crystal  theory  result
Ba dopant in Ga$_{30}$In$_{6}$N$_{36}$  VASP (PBE+U)  defect level position above E$_{v}$ 1.085 eV; hole-capture barrier energy 0.207 eV; log10(c$_{p}$) -7.63 cm³/s; radiative capture coefficient for electrons 0.0459 10⁻¹³ cm³/s
layer of Ga$_{18}$In$_{18}$N$_{36}$ 5 nm thick containing strontium impurities  VASP (PBE+U)  defect level position above E$_{v}$ 0.7751 eV; capture barrier for electrons 0.103 eV; log10 of the Shockley–Read–Hall lifetime -8.89 s